Computed values

Calculations on O-site Br in alpha-SnO in No. 129 (1/16 substitution) with optB86b-vdW (remark: doubtful: it includes the strain energy of another functional's geometry) yield a substitutional energy of 4.0 eV.